Computed values

* gaseous In(NCO)2⁻, singlet, anion of: bis(isocyanato)indium: ωB97X-D3(BJ) zero point energy (ZPE) 0.671 eV, smallest harmonic wavenumber 18 1/cm, highest harmonic vibrational frequency 2280 1/cm
* TiO₂/SnO₂ superlattice (rutile phase, (100) stacking), stress-free P2 phase, 3/1 cation-plane repeat, a, b, c directions of ideal rutile: PBEsol (remark: not checked against measurements; functionals disagree on whether it's polar; undoped rutile TiO2 comes out much too soft) mean Ti polar displacement along the a axis 0.000 Å, mean Ti polar displacement ⟨ub⟩ 0.000 Å, mean polar off-centring of titanium along the c axis 0.105 Å